First-principles data

GaN, B(Ga)–Cd(Ga) center, charge -1, C1 symmetry, local vibrational mode: the 2nd highest of 7
functional: r2SCAN
remark: may lie within the host's longitudinal optical band
fractional contribution to the kinetic energy of the mode from one nitrogen atom located 1.71 Å from the defect boron: 0.05
polar angle θ of the displacement relative to c (defect B): 41 degrees